First-principles data

anatase modification of TiO2, monodomain C2/c phase under -1% (112) epitaxial strain, ideal anatase axes chosen so that a ≤ b, 0 K, lattice vectors fixed; PBEsol (remark: the same calculation in r2SCAN+rVV10 missed its lab check); out-of-plane dielectric constant between fields of ±1 MV/cm 57.0; out-of-plane ΔP at 1 MV/cm 4.96 μC/cm²; electrostatic energy density stored at 1 MV/cm along the film normal 2.46 J/cm³